AlN(10-10) passivated with one NH2 group on every outermost Al and one H atom on every outermost N, band of the symmetric C-H stretch of CH3 bonded to C (3 modes per cell) at the reacting site after the step N-H* + Hf(NEtMe)4 → N-Hf(NEtMe)3* + HNEtMe, cell area 0.9 nm²
functional: r2SCAN+rVV10
remark: not checked against measurements; noisy force constants; the product may have lower forms
infrared intensity (per cell, field normal to the surface): 4.2 km/mol

NH2/NH-terminated β-Si3N4(0001) (6.0 NH2 nm⁻², 6.0 NH nm⁻²), band of the antisymmetric N-H stretch of hydrogen-bonded NH2 bonded to Si (one mode per cell) at the reacting site before the step N-MoCl4* + NH3 → N-MoCl3(NH2)* + HCl (earlier: MoCl5 binds at N-H and loses Cl as HCl; one surface proton had also moved), cell area 1.5 nm²
functional: rev-vdW-DF2
remark: not checked against measurements
infrared intensity (per cell, field normal to the surface): 15 km/mol

Si(110) surface with all other sites capped by H, band of the Si-H stretch of SiH bonded to three Si (one mode per cell) at the reacting site before the step SiH3CH3(g) → SiH2CH3* + H* (at two bonded surface atoms (bare Si and bare Si)), cell area 1.3 nm²
functional: PBEsol
remark: not checked against measurements
infrared intensity (per cell, field normal to the surface): 6.0 km/mol

amorphous SiO2 with a surface OH density of 4.1 nm⁻², band of the rock of SiH3 bonded to O (2 modes per cell) at the reacting site before the step O-H* + O-SiH3* → (O)2SiH2* + H2 (earlier: SiH3(NiPr2) binds at O-H and loses NiPr2 as HNiPr2), cell area 1.5 nm²
functional: rev-vdW-DF2
remark: not checked against measurements; one small patch, and a learned potential made the glass; less sure, as it couples to atoms that were held
infrared intensity (per cell, field normal to the surface): 38 km/mol